Computed values

[ωB97X-D3(BJ)] gaseous AlCpH2⁺, doublet, cation of: (cyclopentadienyl)dihydridoaluminium: Hirshfeld charge of the aluminum atom = 0.54 e, Hirshfeld fragment charge of Cp = 0.63 e, Hirshfeld charge on each terminal H atom bonded to the central Al = -0.09 e, integrated spin density on the Al atom (Hirshfeld partitioning) = 0.05, Hirshfeld spin population ρ_s(Cp) = 0.77, Hirshfeld spin density on each terminal H of the central Al atom = 0.09
[ωB97X-D3(BJ)] gaseous AlMe(SiMe3), name: methyl(trimethylsilyl)aluminium: Hirshfeld charge of the aluminum atom = 0.25 e, Hirshfeld partial charge on the methyl (Me) ligand = -0.19 e, Hirshfeld charge on the trimethylsilyl ligand = -0.06 e, integrated spin density on the Al atom (Hirshfeld partitioning) = 0.75, sum of Hirshfeld atomic spin populations over the methyl ligand = 0.08, Hirshfeld spin population on the trimethylsilyl ligand = 0.17
[ωB97X-D3(BJ)] gaseous Al(CF3)3⁻, doublet, anion of: tris(trifluoromethyl)aluminium: Hirshfeld charge of the aluminum atom = 0.15 e, Hirshfeld charge on each trifluoromethyl ligand = -0.38 e, integrated spin density on the Al atom (Hirshfeld partitioning) = 0.77, Hirshfeld spin population on each trifluoromethyl ligand = 0.08
[ωB97X-D3(BJ)] gaseous AlMe(CF3), name: methyl(trifluoromethyl)aluminium: Hirshfeld charge of the aluminum atom = 0.43 e, Hirshfeld partial charge on the methyl (Me) ligand = -0.15 e, Hirshfeld charge on the CF₃ group = -0.28 e, integrated spin density on the Al atom (Hirshfeld partitioning) = 0.78, sum of Hirshfeld atomic spin populations over the methyl ligand = 0.12, Hirshfeld α − β electron population of the CF₃ ligand = 0.10
[ωB97X-D3(BJ)] gaseous Al(NH2)⁺, doublet, cation of: amidoaluminium: Hirshfeld charge of the aluminum atom = 1.00 e, total Hirshfeld charge of the coordinated NH2 group = 0.00 e, integrated spin density on the Al atom (Hirshfeld partitioning) = 0.88, Hirshfeld spin density on the amido ligand = 0.12
[ωB97X-D3(BJ)] gaseous AlCl(SH), name: chloro(sulfanyl)aluminium: Hirshfeld charge of the aluminum atom = 0.35 e, Hirshfeld charge of the chlorine atom = -0.22 e, net Hirshfeld charge on the hydrosulfide ligand = -0.14 e, integrated spin density on the Al atom (Hirshfeld partitioning) = 0.77, integrated spin density on the Cl atom (Hirshfeld partitioning) = 0.09, Hirshfeld spin population on the sulfanyl ligand = 0.14
[ωB97X-D3(BJ)] gaseous Al(NEtMe)2⁻, singlet, anion of: bis(ethylmethylamido)aluminium: Hirshfeld charge of the aluminum atom = -0.11 e, Hirshfeld charge on each ethylmethylamido ligand = -0.44 e
[ωB97X-D3(BJ)] gaseous AlCl2(hfac)⁺, doublet, cation of: dichloro(hexafluoroacetylacetonato)aluminium: Hirshfeld charge of the aluminum atom = 0.54 e, Hirshfeld atomic charge of each Cl = -0.13 e, Hirshfeld charge on the hexafluoroacetylacetonato ligand = 0.73 e, integrated spin density on the Al atom (Hirshfeld partitioning) = 0.01, per-atom Cl Hirshfeld spin population = 0.01, Hirshfeld spin population on the hexafluoroacetylacetonato ligand = 0.97
[ωB97X-D3(BJ)] gaseous AlH(NEtMe2)⁻, doublet, in loosely held pieces, anion of: (ethyldimethylamine)hydridoaluminium (remark: more diffuse functions might bind the anion more; the ion is at best metastable): Hirshfeld charge of the aluminum atom = -0.62 e, integrated spin density on the Al atom (Hirshfeld partitioning) = 0.88
[ωB97X-D3(BJ)] gaseous Al(NEt2)2⁻, singlet, anion of: bis(diethylamido)aluminium: Hirshfeld charge of the aluminum atom = -0.11 e, Hirshfeld charge on each diethylamido ligand = -0.44 e
[ωB97X-D3(BJ)] gaseous AlCl(NHtBu), name: (tert-butylamido)chloroaluminium: Hirshfeld charge of the aluminum atom = 0.38 e, Hirshfeld charge of the chlorine atom = -0.24 e, Hirshfeld charge on the tert-butylamido ligand = -0.14 e, integrated spin density on the Al atom (Hirshfeld partitioning) = 0.80, integrated spin density on the Cl atom (Hirshfeld partitioning) = 0.09, Hirshfeld spin population on the tert-butylamido ligand = 0.11
[ωB97X-D3(BJ)] gaseous AlMe3(OMe2)⁺, doublet, cation of: (dimethyl ether)trimethylaluminium: Hirshfeld charge of the aluminum atom = 0.56 e, lowest Hirshfeld charge on a single methyl ligand = -0.11 e, max. Hirshfeld charge on one Me ligand = 0.24 e, Hirshfeld charge on the dimethyl ether ligand = 0.43 e, integrated spin density on the Al atom (Hirshfeld partitioning) = 0.12, min. Hirshfeld spin on one Me ligand = 0.05